Li3Ag5 intermetallic (space group No. 156), substitutional Zn impurity at the Ag site (site 4 of 5), 20% Zn-doped
functional: PW91
N(E) within ~0.4 eV of E_F: 0.322 states/eV per atom

ordered Mg0.5Cd0.5Se (space group No. 31), (010) surface, 8.5 Å thick
functional: PBEsol
ionization potential (IP): 6.16 eV

Ga2AlSbAs2 (space group P3m1), (11-20) surface, 8.2 Å film
functional: PBEsol
nearest-neighbor distance averaged over all atoms: 2.471 Å
distance between the top and bottom atomic planes of the slab: 7.181 Å
shortest interatomic distance d_min: 2.425 Å

GaAl2P2As (space group No. 156), (11-20) surface, 7.8 Å thick
functional: PET-OMat-S+D3(BJ) (machine-learned potential)
E_surf: 1.02 J m-2

Pd, (110) surface, 12.5 Å thick
functional: revPBE
remark: doubtful: it includes the strain energy of another functional's geometry
E_surf: 1.43 J m-2
measured: Pd (fcc, Fm-3m): mean surface energy 2.1 J/m²

diaspore (HAlO2) (space group No. 62), (010) surface, 4.3 Å thick
functional: PBEsol
ionization potential (IP): 8.47 eV

lithium zinc cadmium chloride (Li4ZnCdCl8) (space group No. 216)
functional: SevenNet-l3i5 (machine-learned potential)
average volume per atom: 21.5 Å³ per atom

Cd2NF (space group No. 166), (11-20) surface, 3.5 Å thick
functional: AM05
N(E) within ~0.2 eV of E_F: 0.361 states/eV per atom

Al2PSb (space group P-4m2), Zn substituting for Al, 1 in 16
functional: PET-OMat-S (machine-learned potential)
ΔE_sub: 0.58 eV

tetragonal TiH2, (101) surface, 10.1 Å thick
functional: PBE
electron work function: 4.11 eV

Ni2MnFe (space group P4/mmm)
functional: MEAM (force field)
remark: doubtful: it relaxed to a cell whose proportions differ from the given one's by over 8%
average volume per atom: 11.6 Å³ per atom

ordered Ga0.75Al0.25Sb (space group No. 25), neutral Ga-site vacancy (site 1 of 2), 32-atom simulation cell
functional: PBE
computed largest energy gap near the Fermi level: 0.222 eV
computed HOMO-LUMO energy gap ΔE_HL: 0.000 eV

magnesium zinc oxide (Mg5ZnO6) (space group No. 12), (100) surface, 6.3 Å thick
functional: PBEsol
ionization potential (IP): 5.06 eV

ReSTe (space group No. 216)
functional: LDA
remark: doubtful: it includes the strain energy of another functional's geometry
ΔE_f: -0.46 eV per atom

ordered Hf0.5Zr0.5C (space group No. 166), neutral Zr-site vacancy, 28-atom simulation cell
functional: PBE
N(E) within ~0.4 eV of E_F: 0.291 states/eV per atom

PdNiAg2 intermetallic (space group No. 47), (110) surface, 4.6 Å thick
functional: PBE
magnetic moment per atom: 0.18 μB/atom

rock-salt KH, (110) surface, 7.9 Å thick
functional: vdW-DF-C09
conduction band minimum below the vacuum level: 0.35 eV

Ag
functional: PBE
N(E) within ~0.4 eV of E_F: 0.291 states/eV per atom
modulus of rigidity (Hill average): 27.22 GPa
Hill-averaged Young's modulus: 74.00 GPa
single-crystal elastic constant C11: 104.1 GPa
single-crystal elastic constant C12: 79.56 GPa
single-crystal elastic constant C44: 46.03 GPa
measured: shear modulus 29 GPa (fcc), Young's modulus 82.7 GPa (fcc), C11 124 GPa (single crystal, 300 K), C12 93 GPa (cubic, single crystal, 298 K, adiabatic), C44 46.1 GPa (single crystal)

NiPdIr2SiGe3 (space group No. 6)
functional: LDA
ΔE_f: -0.44 eV per atom

tetragonal WSi2 (space group No. 139), (001) surface, 3.9 Å thick
functional: PBEsol
N(E) within ~0.2 eV of E_F: 1.100 states/eV per atom

HgAu2SiTe4 (space group No. 121)
functional: LDA
ω_max(Γ) of the simulation cell: 330.9 1/cm

LaScTe, (100) film, about 9 Å thick (on the ordered crystal's own axes), with Ta for the outermost Sc
functional: PBE
electron work function: 3.00 eV

AlNO4 (space group No. 4), (100) surface, 3.9 Å thick
functional: PBE0@PBE
computed minimum direct band gap: 8.055 eV

Hf3S4Se2 (space group No. 12)
functional: PBE+D3(BJ)
average volume per atom: 22.5 Å³ per atom